formula, space group, system, theory, remark, result
ruthenium monosilicide, "Pm-3m, no. 221", Cu-on-Si substitution, PBEsol on r2SCAN geometries, not checked against measurements; may not be converged with the cell's size, "defect formation energy of dissolved Cu, chemical potentials fixed by bulk Cu and bulk Si 0.96 eV"
amorphous TiSi2O6, -, "one NO molecule, at one cell's lowest site, centred 2.49 Å from the nearest atom of the undisturbed glass, closest contact N to Ti 2.73 Å", r2SCAN on r2SCAN+rVV10 geometries, not checked against measurements; a learned potential made the glass; bonds of the glass change; the search can miss sites where the gas takes an electron or reacts; counted from a lower form of the glass, energy of solution from the gas phase (negative if energetically favourable) -0.12 eV
tantalum mononitride, "P-62m, no. 189", "Li-on-Ta substitution, lowest-energy inequivalent site", RPBE on r2SCAN geometries, not checked against measurements; may not be converged with the cell's size, "defect formation energy of dissolved Li, chemical potentials fixed by bulk Li and bulk Ta 0.36 eV"
tantalum heminitride, "P-31m, no. 162", "Bi-on-Ta substitution, chemical potentials bounded by the elemental phases or spontaneous vacancy formation, competing compounds not considered", optB86b-vdW on r2SCAN geometries, not checked against measurements, "Bi impurity formation energy in the Ta-rich limit, referenced to bulk Bi 5.32 eV; Bi impurity formation energy in the N-rich limit, referenced to bulk Bi 3.78 eV"
Ru2Al3, "I4/mmm, no. 139", "Zn-on-Al substitution, most stable of the symmetry-inequivalent sites, chemical-potential limits from the pure elements or the onset of spontaneous vacancies, other compounds neglected", optB86b-vdW on r2SCAN geometries, not checked against measurements, "Zn impurity formation energy in the Ru-rich limit, referenced to bulk Zn 0.05 eV; Zn impurity formation energy in the Al-rich limit, referenced to bulk Zn 1.16 eV"
niobium disilicide, "P6222, no. 180", Ca-on-Si substitution, r²SCAN, not checked against measurements, "defect formation energy of dissolved Ca, chemical potentials fixed by bulk Ca and bulk Si 3.36 eV"
tungsten mononitride, "Pm-3m, no. 221", "V_W–He complex, 4-fold N-coordinated He, E_f(V_W) included, relative to He(g) and removed W in its elemental phase", RPBE on rescaled r2SCAN geometries, not checked against measurements, dissolution energy neglecting zero-point vibrations 5.15 eV; zero-point-corrected dissolution energy (zero-point term from r²SCAN) 5.26 eV
RuTi, "Pm-3m, no. 221", Be-on-Ti substitution, RPBE on r2SCAN geometries, not checked against measurements; may not be converged with the cell's size, "defect formation energy of dissolved Be, chemical potentials fixed by bulk Be and bulk Ti 0.88 eV"